First-principles data

According to PBEsol, Na2H6SeSO10 (space group #1) has a lowest zone-centre optic mode frequency (negative when imaginary) of 56.31 cm^-1, a mean clamped-ion dielectric constant of 2.334 and a directionally averaged long-wavelength refractive index of 1.528.

According to LDA, Fe2CoNi (space group #8) (at 5 GPa) has a net magnetization of 1.80 μB per atom.